Computed values

Q: What does r²SCAN + harmonic transition-state theory give for a Si dangling bond (backed by two O and one Ge) near the interface of SiO2 on Ge(001) (1.1 Å into the amorphous SiO2 from interface 2, total charge +1, reaction: Si-H + H in a bond of the channel → bare Si + H2) (remark: one path at one site in one model; the bonds that change differ from those named; more than one step, with one saddle converged; only H's modes are counted; no tunnelling; the same calculation in HSE06 missed its lab check)?
A: The forward kinetic isotope effect, kH/kD, at 125 °C is 2.7, the forward kinetic isotope effect, kH/kD, at 400 °C is 1.9, the deuterium kinetic isotope effect (kH/kD) for the backward reaction at 125 °C is 3.4 and the deuterium kinetic isotope effect (kH/kD) for the backward reaction at 400 °C is 2.6.

Task: estimate the r²SCAN + harmonic transition-state theory result for near-interface regular oxygen atom, a-HfO2 on a-InGa3Zn2O8 (4.0 Å into the amorphous InGa3Zn2O8 from interface 2, total charge +1, reaction: O-H → H on another O, sought towards the channel's middle) (remark: one path at one site in one model; may include a change elsewhere in the stack; only H's modes are counted, with one too many at the saddle; no tunnelling; not checked against measurements).
Answer: forward kinetic isotope effect, kH/kD, at 125 °C 1.4 and forward kinetic isotope effect, kH/kD, at 400 °C 1.2

Q: What does r²SCAN + harmonic transition-state theory give for near-interface regular oxygen atom, a-HfO2 on a-InGaZn4O7 (4.0 Å into the amorphous InGaZn4O7 from interface 2, total charge +1, reaction: O-H → H on another O, sought towards the channel's middle) (remark: one path at one site in one model; only H's modes are counted; no tunnelling; not checked against measurements)?
A: The forward kinetic isotope effect, kH/kD, at 125 °C is 3.8 and the forward kinetic isotope effect, kH/kD, at 400 °C is 2.4.

Task: estimate the r²SCAN + harmonic transition-state theory result for a Si dangling bond with three Si back-bonds in the near-interface region of Si(001) covered by Si2N2O (1.0 Å into the Si from interface 2, total charge 0, reaction: Si-H → bare Si + H on a nearby anion) (remark: one path at one site in one model; only H's modes are counted; no tunnelling; the same calculation in HSE06 missed its lab check).
Answer: forward kinetic isotope effect, kH/kD, at 125 °C 0.8, forward kinetic isotope effect, kH/kD, at 400 °C 1.1, deuterium kinetic isotope effect (kH/kD) for the backward reaction at 125 °C 1.8 and deuterium kinetic isotope effect (kH/kD) for the backward reaction at 400 °C 1.6

Q: What does r²SCAN + harmonic transition-state theory give for an O dangling bond on a single Si near the SiO2/Si(001) interface (model 2) (3.4 Å into the amorphous SiO2 from interface 2, total charge 0, reaction: O-H → bare O + H in a nearby bond) (remark: one path at one site in one model; an end point may not be fully relaxed; only H's modes are counted; no tunnelling; not checked against measurements)?
A: The forward kinetic isotope effect, kH/kD, at 125 °C is 4.6, the forward kinetic isotope effect, kH/kD, at 400 °C is 2.7, the deuterium kinetic isotope effect (kH/kD) for the backward reaction at 125 °C is 2.5 and the deuterium kinetic isotope effect (kH/kD) for the backward reaction at 400 °C is 1.8.

Task: estimate the r²SCAN + harmonic transition-state theory result for a Ge dangling bond with three Ge back-bonds in the near-interface region of Ge(001) covered by GeO2 (1.5 Å into the Ge from interface 2, total charge 0, reaction: Ge• + HF → Ge-F + H) (remark: one path at one site in one model; the released atom ends up bonded, not free; more than one step, with one saddle converged; the reactants have a lower arrangement; only H's modes are counted, with one too many at the saddle; no tunnelling; not checked against measurements).
Answer: forward kinetic isotope effect, kH/kD, at 125 °C 2.2 and forward kinetic isotope effect, kH/kD, at 400 °C 1.5

Q: What does r²SCAN + harmonic transition-state theory give for a Si dangling bond back-bonded to three C atoms near the interface of SiO2 on the polar (0001) and (000-1) faces of 4H-SiC (0.8 Å into the 4H-SiC from interface 1, the Si face, (0001), of 4H-SiC against SiO2, total charge 0, reaction: Si• + H2O → Si-OH + H) (remark: one path at one site in one model; the released atom ends up bonded, not free; only H's modes are counted, with one too many at the saddle; no tunnelling; not checked against measurements)?
A: The forward kinetic isotope effect, kH/kD, at 125 °C is 1.4, the forward kinetic isotope effect, kH/kD, at 400 °C is 1.2, the deuterium kinetic isotope effect (kH/kD) for the backward reaction at 125 °C is 1.0 and the deuterium kinetic isotope effect (kH/kD) for the backward reaction at 400 °C is 1.0.

Task: estimate the r²SCAN + harmonic transition-state theory result for a Si₂Ge-back-bonded Ge dangling bond near the interface of SiO2 with strain-free Si0.5Ge0.5(001) (0.5 Å into the Si0.5Ge0.5 from interface 2, total charge 0, reaction: Ge• + H2 → Ge-H + H) (remark: one path at one site in one model; the released atom ends up bonded, not free; the reactants have a lower arrangement; only H's modes are counted, with one too many at the saddle; no tunnelling; the same calculation in HSE06 missed its lab check).
Answer: forward kinetic isotope effect, kH/kD, at 125 °C 2.3 and forward kinetic isotope effect, kH/kD, at 400 °C 1.7

Q: What does r²SCAN + harmonic transition-state theory give for a Si dangling bond (backed by three N) near the interface of Si3N4 on the polar faces of Al0.25Ga0.75N (5.1 Å into the amorphous Si3N4 from interface 2, the N face, (000-1), of Al0.25Ga0.75N against Si3N4, total charge 0, reaction: Si-H + HF → Si-F + H2) (remark: one path at one site in one model; only H's modes are counted; no tunnelling; not checked against measurements)?
A: The forward kinetic isotope effect, kH/kD, at 125 °C is 2.9, the forward kinetic isotope effect, kH/kD, at 400 °C is 2.0, the deuterium kinetic isotope effect (kH/kD) for the backward reaction at 125 °C is 2.7 and the deuterium kinetic isotope effect (kH/kD) for the backward reaction at 400 °C is 2.2.

Q: What does r²SCAN + harmonic transition-state theory give for the •Ga≡N3 defect near the interface of Si3N4 on polar-face GaN (0.6 Å into the GaN from interface 1, the Ga face, (0001), of GaN against Si3N4, total charge 0, reaction: among the atoms of Ga-H + HF, a step that breaks Ga-H, Ga-F, Si-F and N-H and forms Ga-F and H-H) (remark: one path at one site in one model; a more direct path may be much lower; only H's modes are counted; no tunnelling; not checked against measurements)?
A: The forward kinetic isotope effect, kH/kD, at 125 °C is 2.6, the forward kinetic isotope effect, kH/kD, at 400 °C is 1.9, the deuterium kinetic isotope effect (kH/kD) for the backward reaction at 125 °C is 1.7 and the deuterium kinetic isotope effect (kH/kD) for the backward reaction at 400 °C is 1.7.

Q: What does r²SCAN + harmonic transition-state theory give for oxygen vacancy near the a-Al2O3/a-InGa3Zn2O8 interface (1.2 Å into the amorphous Al2O3 from interface 1, total charge 0, reaction: the O vacancy + H2 → 2 H on its cations) (remark: one path at one site in one model; only H's modes are counted; no tunnelling; not checked against measurements)?
A: The forward kinetic isotope effect, kH/kD, at 125 °C is 1.6 and the forward kinetic isotope effect, kH/kD, at 400 °C is 1.6.

Task: estimate the r²SCAN + harmonic transition-state theory result for oxygen vacancy near the a-HfO2/a-InGaZnO4 interface (5.7 Å into the amorphous HfO2 from interface 1, total charge +2, reaction: H in the O vacancy + H on a nearby anion → the vacancy + H2) (remark: one path at one site in one model; the reactants have a lower arrangement; only H's modes are counted; no tunnelling; not checked against measurements).
Answer: forward kinetic isotope effect, kH/kD, at 125 °C 3.3 and forward kinetic isotope effect, kH/kD, at 400 °C 2.2

Task: estimate the r²SCAN + harmonic transition-state theory result for an O vacancy near the interface of Al2O3 on Si(001) (0.2 Å into the amorphous Al2O3 from interface 1, the upper (001) face of Si against Al2O3, total charge 0, reaction: among the atoms of the O vacancy + H2, a step that breaks Si-Si, Al-O, O-Al, O-Al and H-H and forms Si-H, Si-H, Si-H and Al-H) (remark: one path at one site in one model; a more direct path may be much lower; only H's modes are counted; no tunnelling; not checked against measurements).
Answer: forward kinetic isotope effect, kH/kD, at 125 °C 2.7, forward kinetic isotope effect, kH/kD, at 400 °C 2.3, deuterium kinetic isotope effect (kH/kD) for the backward reaction at 125 °C 2.3 and deuterium kinetic isotope effect (kH/kD) for the backward reaction at 400 °C 1.8

Task: estimate the r²SCAN + harmonic transition-state theory result for oxygen vacancy near the a-HfO2/a-In3GaZn2O8 interface (6.4 Å into the amorphous In3GaZn2O8 from interface 1, total charge +2, reaction: H in the O vacancy + H on a nearby anion → the vacancy + H2) (remark: one path at one site in one model; an end point may not be fully relaxed; the reactants have a lower arrangement; only H's modes are counted; no tunnelling; not checked against measurements).
Answer: forward kinetic isotope effect, kH/kD, at 125 °C 3.3 and forward kinetic isotope effect, kH/kD, at 400 °C 2.2

Task: estimate the r²SCAN + harmonic transition-state theory result for an O vacancy near the interface of orthorhombic Hf0.5Zr0.5O2(100) on amorphous SiO2 (1.8 Å into the amorphous SiO2 from interface 1, total charge 0, reaction: Si-Si + H2O → Si-OH + H-Si) (remark: one path at one site in one model; the bonds that change differ from those named; only H's modes are counted; no tunnelling; not checked against measurements).
Answer: forward kinetic isotope effect, kH/kD, at 125 °C 3.7, forward kinetic isotope effect, kH/kD, at 400 °C 2.3, deuterium kinetic isotope effect (kH/kD) for the backward reaction at 125 °C 2.1 and deuterium kinetic isotope effect (kH/kD) for the backward reaction at 400 °C 1.7

Q: What does r²SCAN + harmonic transition-state theory give for regular silicon-silicon bond near the interface of Si4O5N2 on Si(001) (1.0 Å into the Si from interface 1, total charge 0, reaction: Si-Si + H2O → Si-OH + H-Si) (remark: one path at one site in one model; only H's modes are counted; no tunnelling; not checked against measurements)?
A: The forward kinetic isotope effect, kH/kD, at 125 °C is 5.0, the forward kinetic isotope effect, kH/kD, at 400 °C is 2.8, the deuterium kinetic isotope effect (kH/kD) for the backward reaction at 125 °C is 2.0 and the deuterium kinetic isotope effect (kH/kD) for the backward reaction at 400 °C is 1.6.